First-principles data

Q: What does DFT (r2SCAN) give for Fe2NiInN (P4/mmm, No. 123)?
A: The magnetization M is 0.00 μ_B/atom.

Q: What does DFT (r2SCAN) give for K3Ca(PO4)2 (C2/m)?
A: The magnetization is 0.056 T.

Task: estimate the r²SCAN+rVV10 result for Cs5RbCl6 (C2/m).
Answer: average QTAIM charge of Cs 0.85 e, average QTAIM charge of Rb 0.86 e and average QTAIM charge of Cl -0.85 e

Task: estimate the r²SCAN+rVV10 result for Rb2InI3 (C2/m, No. 12).
Answer: mean Bader basin volume V_Bader of Rb 30.4 Å^3, mean Bader basin volume V_Bader of In 34.1 Å^3 and mean Bader basin volume V_Bader of I 59.9 Å^3